Simulation summary

triclinic Rh-Ga compound Rh3Ga5 in P-1, substitutional Cd on the Ga site (CdGa) (site 3 of 5), 1 in 20 / GGA-PBEsol / substitutional energy: 1.06 eV
trigonal ordered In0.5Al0.5As in P3m1, substitutional Mg on the Al site (MgAl), 1 in 9 / GGA-PBEsol / substitutional energy: 0.31 eV
cubic Fe-Co-Ga compound FeCo2Ga in Fm-3m, substitutional Sn on the Fe site (SnFe), 1 in 8 / r2SCAN+rVV10 / substitutional energy: 1.62 eV
tetragonal Ca-Au-In compound Ca5Au4In in P4/mmm, substitutional Zn on the Au site (ZnAu) (site 2 of 2), 1 in 16 / r²SCAN / substitutional energy: 1.18 eV
monoclinic Cu-In-Bi compound CuIn2Bi2 in C2/c, substitutional Cd on the In site (CdIn), 1 in 12 / HSE / substitutional energy: 0.10 eV
rhombohedral Ti-Cu-Al compound TiCuAl5 in R3m, substitutional vanadium on the Ti site, 1 in 4 / r2SCAN-L (remark: doubtful: it includes the strain energy of another functional's geometry) / substitutional energy: 0.25 eV
triclinic Re2SSe2Te in P-1, substitutional Cr on the Re site (CrRe) (next to 3 Re, 1 S, 3 Se and 2 Te), 1 in 12 / HSE06+D3(BJ) / substitutional energy: 0.33 eV
orthorhombic Sr-Sn compound Sr3Sn5 in Cmcm, substitutional In on the Sn site (InSn) (11-fold site), 1 in 20 / TM (remark: doubtful: it includes the strain energy of another functional's geometry) / substitutional energy: 0.40 eV